- 3R-MoTe2 (R3m): r²SCAN+rVV10 energy difference ΔE with respect to the trigonal prismatic 2H phase 3.80 meV per atom
- 3R-WSe2 (R3m): optB88-vdW energy difference ΔE with respect to the trigonal prismatic 2H phase 1.22 meV per atom